{"formula": "trigonal AlGa2P2As", "sg": "P3m1", "case": "neutral antisite P on the As sublattice (next to 1 Al and 3 Ga), 36-site supercell, all Δμ = 0 relative to the elemental phases", "xc": "WC", "remark": "doubtful: it includes the strain energy of another functional's geometry", "defect formation energy [eV]": -0.3}
{"formula": "rhombohedral Zr3Hf4C7", "sg": "R-3m", "case": "neutral Zr monovacancy (site 1 of 2), 42-site supercell, all Δμ = 0 relative to the elemental phases", "xc": "DFT (r2SCAN)", "defect formation energy [eV]": 9.8}
{"formula": "rhombohedral WZnF6", "sg": "R-3", "case": "neutral Zn monovacancy, 32-site supercell, all Δμ = 0 relative to the elemental phases", "xc": "WC", "defect formation energy [eV]": -1.2}
{"formula": "RaAg2SnSe4", "sg": "I222", "case": "neutral Se-on-Sn antisite, 32-atom cell, from the pure elements", "xc": "PET-MAD-S 1.6 (machine-learned potential)", "defect formation energy [eV]": 2.7}
{"formula": "Co3Ga3Ge", "sg": "R-3m", "case": "neutral Co-on-Ge antisite, 28-atom cell, from the pure elements", "xc": "optB88-vdW", "remark": "doubtful: it includes the strain energy of another functional's geometry", "defect formation energy [eV]": -0.1}
{"formula": "Zr6IrSb2", "sg": "P31m", "case": "neutral Zr interstitial, 27-atom cell, from the pure elements", "xc": "PET-OMat-S (machine-learned potential)", "defect formation energy [eV]": 4.2}
{"formula": "In5GaP4As2", "sg": "P3m1", "case": "neutral As interstitial, 36-atom cell, from the pure elements", "xc": "DFT (PBEsol)", "defect formation energy [eV]": 2.0}
{"formula": "monoclinic NaC2O2", "sg": "P21/c", "case": "neutral O monovacancy (3-fold site), 40-site supercell, all Δμ = 0 relative to the elemental phases", "xc": "DFT (LDA)", "remark": "doubtful: it includes the strain energy of another functional's geometry", "defect formation energy [eV]": 4.9}
{"formula": "Ta3Nb8", "sg": "C2/m", "case": "neutral Ta-on-Nb antisite (next to 3 Nb and 5 Ta), 33-atom cell, Ta-rich", "xc": "r²SCAN+SOC", "remark": "doubtful: it includes the strain energy of another functional's geometry", "defect formation energy [eV]": 0.0}
{"formula": "ScInS3", "case": "neutral S vacancy (next to 1 In and 2 Sc) in a sheet, 20-atom cell, from the pure elements", "xc": "hybrid DFT (HSE06)", "defect formation energy [eV]": 2.1}
{"formula": "rhombohedral GaIn7As5Sb3", "sg": "R3m", "case": "neutral native As interstitial, 48-site supercell, all Δμ = 0 relative to the elemental phases", "xc": "hybrid DFT (HSE06)", "remark": "doubtful: it includes the strain energy of another functional's geometry", "defect formation energy [eV]": 2.5}
{"formula": "orthorhombic GaIn5P6", "sg": "C222", "case": "neutral In monovacancy (site 3 of 3), 24-site supercell, all Δμ = 0 relative to the elemental phases", "xc": "hybrid DFT (HSE06)", "remark": "doubtful: it includes the strain energy of another functional's geometry", "defect formation energy [eV]": 5.0}